Simulation summary

A nanosheet of MoSe2 was studied in HSE06@PBE (remark: doubtful: the step to a band edge, which was taken from another method's bands, may not hold here), where its EA equals 3.35 eV. A nanosheet of SSeW was studied in r2SCAN (remark: doubtful), where its EA equals 3.99 eV. Within r2SCAN+D3(BJ), a nanosheet of InS (two layers, parallel, S over S) is found to have an EA of 4.54 eV. Within vdW-DF-C09, a nanosheet of O2Pt (two layers, parallel, O over a deeper O) is found to have an EA of 5.62 eV. Within rev-vdW-DF2, a nanosheet of MoSSe (two layers, parallel, S over a hollow) (remark: doubtful) is found to have an EA of 3.88 eV. Within LDA, a sheet of CdF2 (two layers, parallel, F over F) is found to have an EA of 5.82 eV. Within rev-vdW-DF2, a sheet of PtS2 (two layers, parallel, S over a deeper S) is found to have an EA of 4.85 eV. A sheet of GaSe (two layers, turned 180°, Se over Ga) was studied in PBEsol+D3(BJ), where its EA equals 3.68 eV. A nanosheet of GaInSe2 (two layers, parallel, Se over Ga) was studied in r2SCAN+D3(BJ) (remark: doubtful), where its EA equals 4.23 eV. A nanosheet of HfS2 (two layers, parallel, S over Hf) was studied in HSE06@PBE, where its EA equals 4.93 eV. A nanosheet of Bi2SeTe2 (two layers, parallel, Te over Te) was studied in rSCAN, where its EA equals 4.46 eV. A nanosheet of S2W (two layers, turned 180°, S over W) was studied in LDA, where its EA equals 4.17 eV. A sheet of MoS2 was studied in LDA, where its EA equals 4.22 eV. Within LDA, a nanosheet of Ga2SeTe (two layers, turned 180°, Se over a hollow) (remark: doubtful) is found to have an EA of 4.27 eV. Within PBE+D3(BJ), a sheet of Sb2Te3 is found to have an EA of 4.13 eV. Within rev-vdW-DF2, a sheet of PbBi2Te4 is found to have an EA of 4.54 eV. A sheet of MoTe2 (two layers, turned 180°, Te over Te) was studied in rev-vdW-DF2, where its EA equals 4.01 eV. A nanosheet of Se2W (two layers, turned 180°, Se over Se) was studied in HSE06@PBE (remark: doubtful: the step to a band edge, which was taken from another method's bands, may not hold here), where its EA equals 3.28 eV. Within LDA, a nanosheet of Bi2Se2Te is found to have an EA of 5.05 eV. Within HSE06, a nanosheet of ILuPTl (two layers, turned 180°, Tl over Lu) (remark: doubtful: the run may have ended in a false, metastable or unconverged electronic or spin state) is found to have an EA of 4.24 eV. A nanosheet of Cl2Mg was studied in r2SCAN+D4, where its EA equals 1.63 eV. A nanosheet of GaInSSe (two layers, parallel, Se over S) was studied in LDA (remark: doubtful), where its EA equals 4.92 eV. A nanosheet of SnTe2Zn (two layers, parallel, Te over a hollow) was studied in PBE+D3(BJ) (remark: doubtful), where its EA equals 5.36 eV. A sheet of WSeTe (two layers, parallel, Se over W) was studied in LDA (remark: doubtful), where its EA equals 3.42 eV.